Calculated properties

Compound, Symmetry, System, Theory, Density of states within about 0.4 eV of the Fermi energy [states/eV per atom]
NiTiSi4, C2/m, -, PBEsol, 0.347
Sn4TaS6Se4, P3m1, "phosphorus-for-sulfur substitution (site 6 of 6), on 1 of 18 sublattice sites", rVV10, 0.339